interstitial H near the interface of amorphous HfO2 on amorphous In2O3, 5.4 Å into the amorphous HfO2 from interface 2, bonded to 1 O at charge +1, bonded to 2 Hf at charge -1; DFT-HSE06 (remark: one site in one model; one charge is only metastable; this method missed its lab check; includes rebonding); vertical defect level above the valence band edge of amorphous In2O3, charge state 0 to +1: 0.59 eV; relaxation energy after the vertical transition from charge 0 to +1: 4.99 eV; configuration coordinate displacement ΔQ for the +1/0 transition: 21.4 amu^½ Å